First-principles data

amorphous SiO2 (1.4 free OH nm⁻²), one impact of a neutral 25 eV Ar atom, incident along the normal, aimed at a point 0.1 Å from the highest Si atom, on a line that passes 1.28 Å from O at the top and 1.96 Å from H 0.1 Å above the top, slab at 0 K, depths below the host's highest atom, negative above it by r²SCAN molecular dynamics (remark: one trajectory, not a mean; a learned potential made the glass) → projectile nearest-neighbour distance after 1.2 fs 3.33 Å, projectile nearest-neighbour distance after 7.1 fs 2.74 Å, projectile nearest-neighbour distance after 13.1 fs 2.21 Å, projectile nearest-neighbour distance after 19.4 fs 1.87 Å, projectile nearest-neighbour distance after 28.3 fs 1.59 Å, projectile nearest-neighbour distance after 49.3 fs 2.30 Å
N on O's site in amorphous In-Zn oxide (In:Zn = 1:3), at an O site originally bonded to Zn at 2.02 Å, In at 2.11 Å, In at 2.11 Å, In at 2.45 Å by DD-PBE0 (remark: a learned potential made the glass; not checked against measurements, and a related check on crystals missed; a single hole may be bound too weakly; one site in one model) → donor ionization energy (+1/0) 0.95 eV, acceptor level (0/-1) below Ec 0.70 eV, donor level (+1/0) above Ev 1.83 eV, acceptor ionization energy (0/-1) 2.07 eV
a 3-atom Ti cluster on Si(100)-(2×1), with one H on each dimer atom, lowest form found, including any reaction with the surface by PBEsol (remark: the same calculation in r2SCAN+rVV10 missed its lab check; an atom lies within the surface; it reacts with the surface, and a lower structure may well be missing) → Eb/n relative to isolated adatoms (positive = attractive) 1.27 eV, formation energy per atom with respect to bulk metal 0.45 eV, cluster binding energy per atom with respect to atoms in vacuum (> 0 if bound) 5.37 eV
amorphous In-Ga-Zn oxide (In:Ga:Zn = 2:1:2), O atom (bonded to 4 In at 2.15 to 2.24 Å), defect-free, quenched sample 3 by r²SCAN (remark: such values missed their lab check; a learned potential made the glass) → nuclear quadrupole coupling constant C_Q of ¹⁷O 2.41 MHz, electric field gradient asymmetry parameter 0.88
interstitial hydrogen in amorphous indium gallium zinc oxide (In:Ga:Zn = 3:1:1), mean over samples by HSE06 (remark: a learned potential made the glass; not checked against measurements; the RPA puts such levels lower in energy; some of its traps are shallow in r2SCAN, and may ionise in a larger cell) → E_CBM − ε(+1/-1), each charge state in its own ground-state site -0.76 eV
scission of SiFI3* into SiFI2* and I* on the (100) face of the δ phase of Ni2Si terminated by Ni (axes b < a < c) by harmonic transition-state theory on RPBE//rev-vdW-DF2 → log10 of the rate constant of the forward reaction in s⁻¹ at 200 °C 11.6, log10 of the rate constant of the forward reaction in s⁻¹ at 300 °C 11.9, log10 of the rate constant of the forward reaction in s⁻¹ at 400 °C 12.1, base-10 logarithm of the per-site reverse rate constant in s⁻¹ at 300 °C and unit coverages -5.3, log10 of the reactive sticking probability at 300 °C -2.1
bare TiN(100) surface, surface Ti atom (bonded to 5 N, and to N of the adsorbate; 0.1 Å below the adsorbate-free surface's top heavy atom) beside intact adsorbed BuNH2, at a coverage of 0.86/nm² by RPBE ΔSCF on r²SCAN+rVV10 geometries (remark: its lab check passed, but had no case like this) → ΔEB(Ti 2p3/2) relative to the substrate line 0.12 eV
gaseous InMe(CF3), name: methyl(trifluoromethyl)indium by ωB97M-V without VV10//ωB97X-D3(BJ) → μ_tot 3.36 D
O vacancy with added S near the interface of SiO2 on Si3N4, 0.2 Å deep in a-Si3N4, measured from interface 1 by HISS (remark: one site in one model; not checked against measurements) → sulfur binding energy (positive when bound, relative to the free atom) for a charge-conserving reaction at q = 0 4.17 eV, binding energy with respect to atomic S (positive = exothermic binding) at EF = EV + Eg/2 of amorphous Si3N4 4.17 eV
hexafluoroacetylacetone (enol) adsorbed on hydroxylated wurtzite ZnO(10-10), with 3.0 terminal OH, 3.0 bridging OH and 3.0 H2O per nm², undissociated, 0.75 molecules/nm² by rev-vdW-DF2//r²SCAN+rVV10 (remark: not checked against measurements; at best metastable, as a reacted form is lower in r2SCAN+rVV10) → adsorbate binding energy Eb (more negative = stronger binding) -0.50 eV
gas-phase dissociation i-C4H10⁺ → tBu + H⁺, parent molecule: isobutane by ωB97M-V//ωB97X-D3(BJ) (remark: not checked against measurements) → dissociation energy at 0 K 7.27 eV
dissociation of SiF4* into SiF3* and F* on the Si-terminated (112) surface of tetragonal MoSi2 precovered with 7.3 Si/nm², surface cell area 1.24 nm² by harmonic transition-state theory on optB88-vdW//rev-vdW-DF2 (remark: the same calculation in rev-vdW-DF2 missed its lab check on clean surfaces' barriers; the search may have missed a lower arrangement of the layer) → log10 of the rate constant of the forward reaction in s⁻¹ at 200 °C 5.3, log10 of the rate constant of the forward reaction in s⁻¹ at 300 °C 6.4, log10 of the rate constant of the forward reaction in s⁻¹ at 400 °C 7.1, log10 of the reactive sticking probability at 300 °C -5.7